tetragonal La2FeAlO6 (I4/m), neutral La monovacancy (V_{La}), supercell of 40 atoms
functional: hybrid DFT (HSE06)
remark: not the ground state
calculated energy gap between occupied and unoccupied states: 0.000 eV
total spin magnetic moment of the cell: 17 μ_B
largest atomic spin magnetic moment: 3.796 μ_B

(11-20)-oriented trigonal MgYAu2Zn2 surface (P-3m1), 6.7 Å thick film
functional: r2SCAN+D3(BJ)
work function Φ: 4.19 eV

Fe5Sn (C2/m)
functional: HSE12s
density of electronic states g(E) within roughly 0.2 eV on either side of the Fermi level: 0.337 states/eV per atom
degree of spin polarisation around EF: -45.02 %
largest atomic spin magnetic moment: 3.242 μ_B

(100)-oriented tetragonal WFe2Ni surface (I-4m2), 3.6 Å thick film
functional: DFT (PBEsol)
total magnetic moment per atom: 1.10 μB/atom

antiperovskite PdCu3N
functional: DFT (r2SCAN)
density of electronic states g(E) within roughly 0.4 eV on either side of the Fermi level: 0.108 states/eV per atom

(111)-oriented AuCu3-type UAl3 surface, 12.2 Å thick film
functional: MS-PBEl
remark: not the ground state
calculated bandgap energy: 0.00 eV
measured: bulk UAl3 (Pm-3m): band gap 0 eV (a metal, no gap)

(11-20)-oriented hexagonal AgIn3 surface (P-6m2), 8.1 Å thick film
functional: DFT (PBEsol)
density of electronic states g(E) within roughly 0.2 eV on either side of the Fermi level: 0.441 states/eV per atom

monoclinic ordered Cd0.75Hg0.25Se (Pm), neutral Cd-on-Hg antisite (Cd_{Hg}), -1.2% biaxial strain in the (100) plane (hexagonal {0001}), 32-atom supercell
functional: DFT (PBEsol)
average outward displacement of the defect's nearest neighbors: -0.019 Å
maximum atomic displacement in the host lattice: 0.020 Å

trigonal KGeVCl6 (P312), neutral interstitial Cl (Cl_{i}), supercell of 27 atoms
functional: TASK
total spin magnetic moment of the cell: 5 μ_B
largest atomic spin magnetic moment: 1.938 μ_B

C40 NbSi2 (P6422)
functional: DFT (r2SCAN)
density of electronic states g(E) within roughly 0.4 eV on either side of the Fermi level: 0.304 states/eV per atom

delafossite AgAlO2 (R-3m), Ru substituting for Al, 1 in 7
functional: DFT (PBEsol)
total spin magnetic moment of the cell: 1 μ_B
largest atomic spin magnetic moment: 0.606 μ_B

tetragonal Cs2HgF5 (P4/mmm), In atom occupying a Hg lattice site (In_{Hg}), substituted fraction x = 1/4
functional: r2SCAN+D3(BJ)-ATM+SOC
density of electronic states g(E) within roughly 0.4 eV on either side of the Fermi level: 0.311 states/eV per atom